Crystal & Symmetry & Case & Functional & Remark & E − E(Pmm2 ordering) [meV per atom] \\
\hline
orthorhombic Mg4 S1 Se1 Te2 & Aem2, No. 39 & - & r2SCAN+rVV10 & doubtful: it includes the strain energy of another functional's geometry & -15.91 \\
AlAsGaN & I$\bar{4}$m2 & - & r²SCAN & doubtful: it includes the strain energy of another functional's geometry & 3.899 \\
Pb2ZrSnO6 & I4mm & - & MACE-MPA-0 (machine-learned potential) & - & -12.30 \\
Ba$_{2}$O$_{6}$SnTi & P4/mmm & - & GGA-PBEsol & - & -1.150 \\
Mo$_{2}$S$_{3}$Se & P2/m & - & PBE+D3(BJ) & - & -1.625 \\
S$_{3}$SeW$_{2}$ & Pmn2$_{1}$ & - & r2SCAN+D3(BJ) & - & -2.159 \\
AlAs$_{2}$In$_{3}$P$_{2}$ & Fmm2 & ordered, space group Amm2, 50% unlike pairs & r²SCAN & - & -6.707 \\
HfO$_{6}$Pb$_{2}$Sn & Amm2 & - & GGA-PBE & doubtful: it includes the strain energy of another functional's geometry & -8.044 \\